| compound | symmetry | system | method | density of states within about 0.4 eV of the Fermi energy [states/eV per atom] |
|---|---|---|---|---|
| Al7Ag2Mg3 | R-3m | neutral Al-on-Ag antisite (Al_Ag), simulation box of 48 atoms | LDA | 0.347 |